First-principles data

pristine monoclinic ZrO2(-111), surface Zr atom (bonded to 6 O, and to F of the adsorbate; 0.8 Å below the adsorbate-free surface's top heavy atom; one of 2 alike) beside reacted CF2 (split into CF (on O and Zr) and F (on Zr)), coverage 0.75 per nm² by PBEsol ΔSCF on r2SCAN+rVV10 geometries (remark: its lab check passed, but had no case like this; other products may be lower; less sure for a transition metal in a compound) -> EB(Zr 3d5/2) − EB(substrate Zr 3d5/2) 0.01 eV